First-principles data

Calculations on Zr-doped Sr2TiO4 (Ruddlesden-Popper phase, 2 Ti replaced per 4 formula units) (lowest arrangement found, stress-free, space group P21/c, the ideal Ruddlesden-Popper cell's axes a ≤ b) with r2SCAN+rVV10 (remark: not checked against measurements) yield a lattice constant a of 3.997 Å, a lattice constant b of 3.997 Å, a lattice constant c of 12.598 Å, a volume per formula unit of 100.63 Å³, a mean bond angle at the anions that join octahedra of 174.9 degrees and a largest deviation of a cell angle from 90° of 0.1 degrees.
With HISS, we obtain for O vacancy near the amorphous HfO2/amorphous InGa3Zn2O8 interface (1.0 Å into the amorphous HfO2 from interface 1, total charge 0, reaction: the O vacancy + H2 → 2 H on its cations) (remark: one path at one site in one model; the H2 is bound to the site; an end point may not be fully relaxed; the reactants have a lower arrangement; not checked against measurements) an energy of the initial state relative to the neutral site alone and H2 in the gas of 0.02 eV.
Calculations on the gas-phase reaction HfCp2Me2 + HF → HfCp2MeF + CH4 with ωB97M-V//PBE0-D3(BJ) yield a reaction enthalpy at 298 K of -212.1 kJ/mol, a Gibbs energy of reaction at 298 K and 1 bar of -212 kJ/mol, a Gibbs energy of reaction at 500 K and 1 bar of -212 kJ/mol and a Gibbs energy of reaction at 700 K and 1 bar of -210 kJ/mol.
Calculations on an O atom (bonded to 3 In and 1 Ga; 2.68 Å from the defect) at an O vacancy holding one H (charge -1; as H on metal; the missing O was bonded to 1 In and 3 Ga; nearest metals Ga at 2.0 Å, Ga at 2.2 Å, Ga at 2.5 Å, In at 2.5 Å and In at 2.9 Å) in amorphous InGaZnO4 with r2SCAN (remark: such values missed their lab check; a learned potential made the glass; metals trap two of the electrons, and in HSE06 such forms are almost never as stable as charge +1) yield a quadrupole coupling C_Q of ¹⁷O of 2.33 MHz and a field-gradient asymmetry η of 0.39.